When the neutral Ir vacancy (VIr) (4-fold site) in SrIr₂GaSn (space group P4/nmm, No. 129) (vs. pure elements, 30 atoms/cell) is calculated with GGA-PBEsol, the defect formation energy is 0.68 eV. We ran r²SCAN on a neutral As vacancy (4-fold site) in Ca2AgCu4As3 (space group P-4m2) (30-atom cell, from the pure elements) and found that its defect formation energy is 2.32 eV. We ran MACE-MPA-0 (machine-learned potential) on a neutral Ag-on-Au antisite defect (AgAu) (next to 6 Ba and 1 Pd) in Ba₆PdAu₂Ag (space group R3, No. 146) (vs. pure elements, 30 atoms/cell) and found that its defect formation energy is 1.06 eV. When the neutral vanadium vacancy (Vac_V) (site 2 of 4) in V₆WMo (space group Amm2, No. 38) (vs. pure elements, 32 atoms/cell) is calculated with GGA-PBEsol, the defect formation energy is 3.28 eV. We ran r2SCAN+SOC on the neutral N vacancy (VN) (next to 2 Hf, 1 Ti and 3 Zr) in HfZr₄TiN₆ (space group Pm, No. 6) (vs. pure elements, 24 atoms/cell) and found that its defect formation energy is 3.50 eV. When a neutral B interstitial in Ca2Rh3As (space group R-3m) (24-atom cell, from the pure elements) is calculated with optB88-vdW (remark: doubtful: it includes the strain energy of another functional's geometry), the defect formation energy is 1.71 eV. When a neutral Hf vacancy in Hf4NbN5 (space group I4/m) (30-atom cell, from the pure elements) is calculated with GGA-PBEsol, the defect formation energy is 2.45 eV. When a neutral Al-on-In antisite defect (AlIn) (next to 2 N and 2 P) in In₂Al₂N₃P (space group Pm, No. 6) (biaxially strained by -2.4% in the (001) plane (ordered-cell indices), supercell of 32 atoms, chemical potentials of the pure elements) is calculated with r²SCAN (remark: doubtful: it includes the strain energy of another functional's geometry), the defect formation energy is -3.34 eV.